crystal; symmetry; case; theory; remark; result
trigonal NbWS2Te2; P3m1; Bi on the Te site (next to 3 Nb), 25% Bi; DFT-r2SCAN; doubtful; average DOS within approximately ±0.4 eV of the Fermi level 0.380 states/eV per atom
monoclinic VCo4Ni3Si4; Pm; -; WC; -; average DOS within approximately ±0.4 eV of the Fermi level 0.815 states/eV per atom
cubic Mn6Ni16P7; Fm-3m; -; DFT-PBEsol; -; "average DOS within approximately ±0.4 eV of the Fermi level 0.514 states/eV per atom; spin polarization around the Fermi energy -13.35 %; largest atomic spin magnetic moment 3.444 μ_B"
Hf3ZrN4; Pm-3m; -; MS2; -; "average DOS within approximately ±0.4 eV of the Fermi level 0.299 states/eV per atom; ΔE_mix vs. Fm-3m ZrN and Fm-3m HfN 4.090 meV/atom"
MgCu4Sn; F-43m; -; DFT-PBEsol; -; average DOS within approximately ±0.4 eV of the Fermi level 0.163 states/eV per atom
R8 Ge; -; neutral Ge self-interstitial, 32-atom cell; DFT-PBE; -; average DOS within approximately ±0.4 eV of the Fermi level 0.253 states/eV per atom
tetragonal Mn6Fe6Ga2AsP; I-42m; -; DFT-PBEsol; -; "average DOS within approximately ±0.4 eV of the Fermi level 0.771 states/eV per atom; spin polarization around the Fermi energy -2.74 %; largest atomic spin magnetic moment 2.095 μ_B; ΔE_mix vs. P-4m2 Mn3Fe3GaAs and P-4m2 Mn3Fe3GaP 3.297 meV/atom"
tetragonal BaPbNb2O6; P4/mmm; neutral Nb self-interstitial, 30-atom cell; DFT-PBE; -; average DOS within approximately ±0.4 eV of the Fermi level 0.325 states/eV per atom
tetragonal V2Al5; P4/mbm; -; revPBE; -; average DOS within approximately ±0.4 eV of the Fermi level 0.589 states/eV per atom
hexagonal IrRhCu6; P-6m2; neutral interstitial C atom, 24-atom cell; r²SCAN+rVV10; -; average DOS within approximately ±0.4 eV of the Fermi level 0.586 states/eV per atom
trigonal TaMoSe3Te; P3m1; -; MS2; doubtful; average DOS within approximately ±0.4 eV of the Fermi level 0.439 states/eV per atom
ZrSnS2Te2; -; sheet; DFT-PBE; -; average DOS within approximately ±0.4 eV of the Fermi level 0.290 states/eV per atom
Au2InSn2Sb; P-4m2; neutral Sn-on-Sb antisite, 24-atom cell; DFT-PBEsol; -; average DOS within approximately ±0.4 eV of the Fermi level 0.407 states/eV per atom
cubic Laves phase HfZn2; -; -; DFT-r2SCAN; doubtful; average DOS within approximately ±0.4 eV of the Fermi level 0.853 states/eV per atom
cubic PdSe2; Pa-3; Sb on the Se site, 6.25% Sb; DFT-r2SCAN; -; average DOS within approximately ±0.4 eV of the Fermi level 0.529 states/eV per atom
filled skutterudite LaFe4P12; -; neutral P-site vacancy, 34-atom cell; revTPSS; -; average DOS within approximately ±0.4 eV of the Fermi level 0.225 states/eV per atom